Simulation summary

V_O defect in the interface region of a-HfO2 on a-InGa3Zn2O8, 1.0 Å deep in a-HfO2, measured from interface 1 / TASK (remark: one site in one model; shallow levels aren't counted; includes a wider rearrangement of the stack; a lower structure may be missing) / Fermi-level-independent charge state in the band gap of amorphous InGa3Zn2O8: 2 e
H interstitial near the amorphous Al2O3/amorphous InGa3Zn2O8 interface, 3.0 Å from interface 2 in a-InGa3Zn2O8, bonded to 1 O for q = +1 and to 1 Ga + 1 In for q = -1 / TASK (remark: one site in one model; shallow levels aren't counted; its depth differs with its charge) / Fermi-level-independent charge state in the band gap of amorphous InGa3Zn2O8: 1 e